First-principles data

With HSE06, we obtain for CrMnCa2N4 (Pmmn, #59) a computed direct band gap of 1.40 eV.
With r2SCAN+U shifted to the HSE06 gap, we obtain for LiVO(PO4)·2H2O (Cmce, #64) a RI at 589 nm (along a) of 1.65, an index of refraction along b at a wavelength of 589 nm of 1.63 and a n (E ∥ c, λ = 589 nm) of 1.78.